DFT results

AM05 predicts that HgCd$_{2}$SSe$_{2}$ (space group P3m1) (remark: doubtful: it includes the strain energy of another functional's geometry) has a formation energy of -0.4 eV/atom.
r2SCAN meta-GGA gives Zn$_{2}$CdMgO$_{4}$ (space group P-42m) a volume of 13 Å³/atom.
r2SCAN meta-GGA predicts that PtHfSi (space group P-62m) has a lowest optical phonon at the zone centre (negative if imaginary) of 57.66 cm⁻¹.
optB88-vdW predicts that MgBa (space group Cmcm) has a density of states within about 0.2 eV of the Fermi level of 1.106 states/eV per atom and a mean Fermi velocity of 2.847 10⁵ m/s.
HSE06 hybrid DFT gives LuLiTe$_{2}$ (space group R-3m) a calculated band gap of 1.7 eV.
DFT (PBEsol) predicts that RuIrGe (space group P-62m) has a formation energy of 0.0 eV/atom.
HSE12 gives YLuV$_2$Se$_8$ (space group I$\bar{4}$) (-0.75% isotropic strain within the (001) plane) a calculated smallest direct gap of 1.159 eV.
HSE06 hybrid DFT gives Sn$_{3}$TeSe$_{8}$ (space group R-3m) (remark: doubtful: it includes the strain energy of another functional's geometry) a formation energy of -0.3 eV/atom.
MACE-MPA-0 (machine-learned potential) gives Al4AsP3 (space group Pmm2) a lowest optical phonon at the zone centre (negative if imaginary) of 102.9 cm⁻¹.
LDA (VWN) predicts that ordered W$_{0.375}$Mo$_{0.625}$ (space group Im-3m) (in the unit cell of Nb$_{3}$Mo$_{5}$) has a density of states within about 0.2 eV of the Fermi level of 0.590 states/eV per atom.
HSE06+D3 gives CdI2-type VI$_{2}$ (-1.5% strain applied along the [1-100] axis) a largest spin moment on one atom of 2.698 μB, an energy relative to the unstrained cell of 1.249 meV/atom and a uniaxial stress, positive in tension of -0.784 GPa.
r2SCAN meta-GGA gives cubic perovskite MoBaO$_{3}$ (-0.5% strain applied along the [001] axis) a density of 7.101 g/cm³, a mean distance to the nearest neighbour of 2.183 Å, a shortest distance from Ba to its first shell of neighbours of 2.851 Å, a longest distance from Ba to its first shell of neighbours of 2.861 Å and a mean transverse strain of 0.173 %. In the lab, unstrained MoBaO3 (cubic perovskite, Pm-3m) shows a density of 7.08 g/cm³ (theoretical density).
r2SCAN meta-GGA predicts that Al$_{2}$BeTe$_{3}$Se (space group P1) has an electron effective mass of 0.36 m_e.
MS2 predicts that Li$_{5}$Se (space group P-62m) (remark: doubtful: it includes the strain energy of another functional's geometry) has a formation energy of -0.5 eV/atom.
GFN1-xTB (tight binding) predicts that In$_{5}$P$_{2}$As$_{2}$Sb (space group Cm) (+1.6% strain applied along the [100] axis) has an energy relative to the unstrained cell of 1.201 meV/atom and a uniaxial stress, positive in tension of 0.870 GPa.
PET-OMAD-S (machine-learned potential) gives Ge$_{3}$C (space group R3m) a lowest optical phonon at the zone centre (negative if imaginary) of 80.53 cm⁻¹.